crystal & system & method & remark & initial-state Zn 1s binding energy relative to the average for zinc in the defect-free film [eV] & initial-state chemical shift of the Zn 1s XPS binding energy from the same atom's defect-free value [eV] \\
\hline
amorphous In-Zn-O with In:Zn = 1:3 & Zn atom (bonded to 4 O; 3.83 Å from the defect) at an O vacancy holding one H (charge -1; as H on metal; the missing O was bonded to 3 In and 1 Zn; nearest metals Zn at 1.8 Å, In at 1.9 Å, Zn at 2.0 Å, In at 2.8 Å and In at 3.7 Å) & r²SCAN & not checked against measurements; a learned potential made the glass; it may ionize in a larger cell; metals trap two of the electrons, and in HSE06 such forms are almost never as stable as charge +1; includes a lasting rearrangement of the glass; without the cell's charged background, about 0.2 eV higher per unit of positive charge; with the core hole its sign may differ & -0.28 & 0.04 \\
amorphous Ga-Zn-O with Ga:Zn = 1:5 & Zn atom (with a share of the trapped electrons; neighbours O at 1.99, 2.00 and 2.17 Å; nearest metal Ga at 2.44 Å; 1.78 Å from the defect) at an O vacancy holding one H (charge -1; as H on metal; the missing O was bonded to 1 Ga and 3 Zn; nearest metals Ga at 1.6 Å, Zn at 1.8 Å, Zn at 2.1 Å, Zn at 2.7 Å and Ga at 3.2 Å) & r²SCAN & not checked against measurements; a learned potential made the glass; metals trap two of the electrons, and in HSE06 such forms are almost never as stable as charge +1; without the cell's charged background, about 0.2 eV higher per unit of positive charge; with the core hole its sign may differ & 0.56 & 0.73 \\
amorphous In-Ga-Zn-O (In:Ga:Zn = 1:3:6) & Zn atom (bonded to 4 O; 3.71 Å from the defect) at an O vacancy holding one H (charge -1; as H on metal; the missing O was bonded to 2 Ga and 2 Zn; nearest metals Zn at 1.8 Å, Zn at 2.2 Å, Ga at 2.7 Å, Ga at 3.1 Å and Ga at 3.4 Å) & r²SCAN & not checked against measurements; a learned potential made the glass; it may ionize in a larger cell; metals trap two of the electrons, and in HSE06 such forms are almost never as stable as charge +1; without the cell's charged background, about 0.2 eV higher per unit of positive charge; with the core hole its sign may differ & -0.27 & -0.12 \\
amorphous In-Zn oxide (In:Zn = 1:2) & Zn atom (bonded to 5 O; to 4 O without the defect; 2.99 Å from the defect) at an O vacancy with one H 4.2 Å away (charge -1; as H on metal; the missing O was bonded to 2 In and 2 Zn; the metals nearest to the vacant site are In at 1.6 Å, Zn at 2.0 Å, Zn at 2.5 Å, In at 3.1 Å and Zn at 3.3 Å) & r²SCAN & not checked against measurements; a learned potential made the glass; it may ionize in a larger cell; metals trap two of the electrons, and in HSE06 such forms are almost never as stable as charge +1; without the cell's charged background, about 0.2 eV higher per unit of positive charge; with the core hole its sign may differ & -0.50 & -0.51 \\
amorphous Ga-Zn-O with Ga:Zn = 5:1 & Zn atom (bonded to 4 O; 3.08 Å from the defect) at an O vacancy (charge 0; the missing O was bonded to 3 Ga; nearest metals Ga at 1.4 Å, Ga at 1.6 Å, Ga at 2.0 Å, Ga at 2.8 Å and Zn at 3.1 Å) & r²SCAN & not checked against measurements; a learned potential made the glass; with the core hole its sign may differ & 0.42 & 0.01 \\
amorphous In-Ga-Zn-O (In:Ga:Zn = 2:1:2) & Zn atom (bonded to 4 O; 3.83 Å from the defect) at interstitial H (charge +1; as a hydroxyl; nearest metals Zn at 2.5 Å, Ga at 2.5 Å, Zn at 2.5 Å, In at 2.7 Å and In at 2.7 Å) & r²SCAN & not checked against measurements; a learned potential made the glass; includes a lasting rearrangement of the glass; without the cell's charged background, about 0.2 eV higher per unit of positive charge; with the core hole its sign may differ & 0.26 & -0.03 \\
amorphous In-Ga-Zn-O (In:Ga:Zn = 5:1:6) & Zn atom (bonded to 4 O; 3.41 Å from the defect) at an O vacancy (charge +2; the missing O was bonded to 1 In and 2 Zn; nearest metals In at 2.2 Å, Zn at 2.7 Å, Zn at 2.8 Å, Zn at 2.8 Å and Zn at 3.0 Å) & r²SCAN & not checked against measurements; a learned potential made the glass; includes a lasting rearrangement of the glass; without the cell's charged background, about 0.2 eV higher per unit of positive charge; with the core hole its sign may differ & -0.20 & -0.16 \\
amorphous Ga-Zn-O with Ga:Zn = 1:2 & Zn atom (bonded to 4 O; 2.46 Å from the defect) at interstitial H (charge +1; as a hydroxyl; nearest metals Zn at 2.4 Å, Zn at 2.5 Å, Ga at 2.6 Å, Zn at 2.7 Å and Ga at 3.4 Å) & r²SCAN & not checked against measurements; a learned potential made the glass; includes a lasting rearrangement of the glass; without the cell's charged background, about 0.2 eV higher per unit of positive charge; with the core hole its sign may differ & 0.02 & 0.11 \\
amorphous Ga-Zn-O with Ga:Zn = 1:1 & Zn atom (bonded to 3 O; to 4 O without the defect; 1.61 Å from the defect) at an O vacancy (charge 0; the missing O was bonded to 1 Ga and 3 Zn; nearest metals Zn at 1.5 Å, Zn at 1.6 Å, Zn at 1.9 Å, Ga at 1.9 Å and Zn at 3.7 Å) & r²SCAN & not checked against measurements; a learned potential made the glass; with the core hole its sign may differ & 0.90 & 0.92 \\
amorphous In-Ga-Zn oxide (In:Ga:Zn = 2:1:3) & Zn atom (bonded to 4 O; 3.13 Å from the defect) at an O vacancy holding one H (charge -1; as H on metal; the missing O was bonded to 2 In and 1 Ga; nearest metals Ga at 2.0 Å, In at 2.4 Å, In at 2.4 Å, Zn at 3.1 Å and Ga at 3.1 Å) & r²SCAN & not checked against measurements; a learned potential made the glass; it may ionize in a larger cell; metals trap two of the electrons, and in HSE06 such forms are almost never as stable as charge +1; includes a lasting rearrangement of the glass; without the cell's charged background, about 0.2 eV higher per unit of positive charge; with the core hole its sign may differ & 0.26 & -0.01 \\
amorphous In-Zn-O with In:Zn = 1:5 & Zn atom (bonded to 4 O; 3.93 Å from the defect) at interstitial H (charge -1; as H on metal; nearest metals Zn at 1.7 Å, Zn at 1.7 Å, Zn at 1.9 Å, Zn at 3.1 Å and Zn at 3.2 Å) & r²SCAN & not checked against measurements; a learned potential made the glass; usually not the lowest form at this charge; without the cell's charged background, about 0.2 eV higher per unit of positive charge; with the core hole its sign may differ & 0.38 & 0.14 \\
amorphous In-Ga-Zn-O (In:Ga:Zn = 1:1:4) & Zn atom (with a share of the trapped electrons; neighbours O at 2.04, 2.05 and 2.11 Å; nearest metal Zn at 2.58 Å; 1.67 Å from the defect) at an O vacancy (charge 0; the missing O was bonded to 3 Zn; nearest metals Zn at 1.6 Å, Zn at 1.7 Å, Zn at 2.1 Å, Zn at 3.0 Å and Zn at 3.0 Å) & r²SCAN & not checked against measurements; a learned potential made the glass; with the core hole its sign may differ & 0.49 & 0.59 \\
amorphous In-Ga-Zn-O (In:Ga:Zn = 1:1:2) & Zn atom (bonded to 4 O; 3.53 Å from the defect) at an O vacancy (charge +2; the missing O was bonded to 1 Ga and 3 Zn; nearest metals Zn at 1.7 Å, Zn at 2.4 Å, Ga at 2.4 Å, Zn at 3.0 Å and Ga at 3.3 Å) & r²SCAN & not checked against measurements; a learned potential made the glass; includes a lasting rearrangement of the glass; without the cell's charged background, about 0.2 eV higher per unit of positive charge; with the core hole its sign may differ & 0.18 & 0.01 \\
amorphous In-Ga-Zn-O (In:Ga:Zn = 1:4:1) & Zn atom (bonded to 4 O; 2.44 Å from the defect) at interstitial H (charge -1; as a hydroxyl; nearest metals Zn at 2.4 Å, Ga at 2.5 Å, In at 2.6 Å, Zn at 2.7 Å and Zn at 2.7 Å) & r²SCAN & not checked against measurements; a learned potential made the glass; it may ionize in a larger cell; metals trap two of the electrons, and in HSE06 such forms are almost never as stable as charge +1; without the cell's charged background, about 0.2 eV higher per unit of positive charge; with the core hole its sign may differ & -0.03 & -0.53 \\
amorphous In-Ga-Zn-O (In:Ga:Zn = 1:2:1) & Zn atom (bonded to 5 O; 3.57 Å from the defect) at interstitial H (charge -1; as H on metal; nearest metals In at 1.7 Å, Ga at 2.5 Å, Ga at 3.1 Å, Ga at 3.1 Å and In at 3.2 Å) & r²SCAN & not checked against measurements; a learned potential made the glass; usually not the lowest form at this charge; without the cell's charged background, about 0.2 eV higher per unit of positive charge; with the core hole its sign may differ & -0.02 & 0.02 \\
amorphous InGaZnO4 & Zn atom (with a share of the trapped electrons; neighbours O at 1.94, 2.01 and 2.20 Å; nearest metal In at 2.65 Å; 1.89 Å from the defect) at an O vacancy holding one H (charge -1; as H on metal; the missing O was bonded to 2 In, 1 Ga and 1 Zn; nearest metals In at 1.8 Å, Zn at 1.9 Å, Ga at 2.3 Å, In at 2.6 Å and Zn at 3.0 Å) & r²SCAN & not checked against measurements; a learned potential made the glass; it may ionize in a larger cell; metals trap two of the electrons, and in HSE06 such forms are almost never as stable as charge +1; without the cell's charged background, about 0.2 eV higher per unit of positive charge; with the core hole its sign may differ & 0.61 & 0.52 \\